{"compound": "m-hafnia", "system": "hydrogen–strontium defect pair (H_i–Sr_Hf), charge 0, spin 1/2, about C1 symmetry, nucleus: Hf with 7 O at 2.03 to 2.28 Å, 3.91 Å from the atom with the most spin", "method": "r2SCAN on HSE06 geometries", "remark": "this charge is never the stable one", "Voronoi spin population of the atom [electrons]": 0.006}